Computed values

DFT (r2SCAN) run on diffusion of the pair of substitutional Cu and a vacancy on Ni sites along the Σ5 (310)[001] symmetric tilt grain boundary in CsCl-type NiAl (remark: not checked against measurements) finished: energy change on moving the defect from bulk NiAl to the boundary (negative if energetically favourable) = -0.42 eV